Calculated properties

HSE06 on r²SCAN+rVV10 geometries run on 2H polytype of WSe2 (P63/mmc) with antimony replacing 6.25% of the selenium (2.0×10²¹ dopant atoms per cm³), layered bulk crystal, periodic neutral dopants, pristine r2SCAN+rVV10 cell, no SOC (remark: not checked against measurements) finished: shift on doping of the lowest level into which the conduction band edge splits (minority spin) = 0.018 eV, spectral weight of the lowest level into which the conduction band edge splits (minority spin) = 82 %, shift on doping of the second-lowest level into which the conduction band edge splits (minority spin) = 0.162 eV, spectral weight of the second-lowest level into which the conduction band edge splits (minority spin) = 8 %
HSE06 on r²SCAN geometries run on BP (F-43m) with C on 3.12% of the B sites (1.3×10²¹ cm⁻³), periodic array of neutral dopants, at the undoped r2SCAN lattice, no spin-orbit coupling (remark: not checked against measurements) finished: shift on doping of the lowest level into which the conduction band edge splits = -0.175 eV, spectral weight of the lowest level into which the conduction band edge splits = 78 %, shift on doping of the second-lowest level into which the conduction band edge splits = 0.047 eV, spectral weight of the second-lowest level into which the conduction band edge splits = 15 %